Computed values

We ran WC on a neutral tungsten vacancy (VW) in tetragonal WO3 [P4/nmm] (supercell size: 32 atoms) (remark: doubtful: the moment doesn't fit the electron count, so bands are partly filled on this k-mesh) and found that its total spin moment ms of the cell is 5.793 Bohr magnetons and its largest local spin magnetic moment μ_spin is 2.036 Bohr magnetons.
When the (11-20) face of Cd5S3SeTe [R3m] (film thickness 4.2 Å) is calculated with DFT (PBEsol), the surface energy is 0.28 J m⁻².
When the (100) surface of W3Mo2 [C2/m] (6.5 Å film) is calculated with r2SCAN meta-GGA (remark: doubtful: it includes the strain energy of another functional's geometry), the surface energy is 3.81 J m⁻².
We ran DFT-LDA on the (10-10) face of NiAs-type CrSb (film thickness 13.7 Å) (remark: doubtful: it includes the strain energy of another functional's geometry) and found that its surface energy is 1.26 J m⁻².
When a neutral germanium antisite on the carbon site (GeC) (site 1 of 2) in Si2CGe [R3m] (32-atom cell, μi = μi(pure element)) is calculated with DFT (PBEsol) (remark: doubtful: it includes the strain energy of another functional's geometry), the formation energy is 1.01 eV.
We ran rSCAN on Zr2HfGeO8 [I-4] and found that its calculated bandgap is 4.76 eV.
When the (100) face of AlGaN2 [P-4m2] (film thickness 7.9 Å) is calculated with DFT (PBEsol), the ionisation energy is 5.59 eV.
We ran SevenNet-l3i5 (machine-learned potential) on a neutral native titanium interstitial (Ti_i) in Pb2TiTaO6 [P4/mmm] (30-atom cell, μi = μi(pure element)) and found that its formation energy is 1.58 eV.
We ran DFT (PBE) on the (11-20) face of CuInTe2 [P3m1] (film thickness 6.6 Å) and found that its E_vac − E_CBM is 4.32 eV.
When a neutral O vacancy (next to 2 Al) in InGa2AlO6 [Cm] (30-atom cell) is calculated with DFT (PBE), the maximum host-atom displacement is 0.603 angstrom.
When copper substituting for nickel (CuNi) (6-fold site) in LaNiZn [P31m] (1 out of 9) is calculated with PET-OMat-S (machine-learned potential), the substitutional energy is 0.32 eV.
We ran HSE06+D3(BJ)-ATM on MgCd3Zn4O8 [Cm] and found that its calculated max. energy gap near EF is 2.056 eV and its calculated E_LUMO − E_HOMO is 2.056 eV.
When Zn2SnGeO6 [C2/m] is calculated with DFT (PBEsol), the εs is 13.4.
When Mg3Cd3SeTe5 [Cm] is calculated with DFT (PBEsol), the average nearest-neighbor distance around Cd (CN = 4) is 2.782 angstrom and the average nearest-neighbor distance around Mg (CN = 4) is 2.758 angstrom.
When a sheet of Sb4P3I3 is calculated with DFT (PBEsol) (remark: doubtful), the ionisation energy is 5.06 eV.
We ran RPBE+D3 on Hg2SeS [P-4m2] and found that its mixing energy relative to HgS and HgSe in the F-43m structure is 4.431 meV per atom.
When Sn2GeSi [R3m] is calculated with PET-OMAD-S (machine-learned potential), the ΔEf is 0.09 eV atom⁻¹.
We ran HSE06@PBE on the (010) surface of Mg2Zn4S3Te3 [Cm] (12.4 Å film) and found that its calculated bandgap is 2.58 eV.
We ran DFT (PBEsol) on the (110) face of TiIn [P4/mmm] (film thickness 4.2 Å) and found that its mean density of states in a window of roughly ±0.2 eV centred on EF is 2.207 states/eV per atom.
We ran r2SCAN+rVV10 on the (100) face of Ti2BC [P21/m] (film thickness 8.7 Å) and found that its mean density of states in a window of roughly ±0.2 eV centred on EF is 0.332 states/eV per atom.
We ran DFT (PBE) on Hf5C2N3 [C2/m] and found that its mean density of states in a window of roughly ±0.4 eV centred on EF is 0.240 states/eV per atom.
We ran PBE+D3 on ZnCdC2O6 [R-3] and found that its volume is 10.7 Å³ per atom.
When Cl substituting for F (site 4 of 4) in GaAl2F9 [Cmmm] (1 in 18) is calculated with r2SCAN meta-GGA, the substitutional energy is 4.04 eV.
When the (11-20) face of CdHgS2 [R3m] (film thickness 4.1 Å) is calculated with HSE06@PBE, the ionisation energy is 6.32 eV.